Computed values

compound; system; method; remark; desorption energy of the volatile etch product [eV]
anatase TiO2(101) fluorinated to 10.3 F per nm²; reaction Ti(NMe2)* + 3 F* → Ti vacancy + TiF3(NMe2)(g) at a top Ti atom (originally bonded to 4 O and 2 F), 1.16 nm² surface cell; RPBE//r2SCAN+rVV10; not checked against measurements; 1.26
β-ZrF4(100) carrying one extra ZrF4 formula unit; reaction Zr(HCOO)2* + 2 F* → ZrF2(HCOO)2(g) at the added Zr atom (originally bonded to 6 F), 1.54 nm² surface cell; RPBE//r2SCAN+rVV10; not checked against measurements; 0.05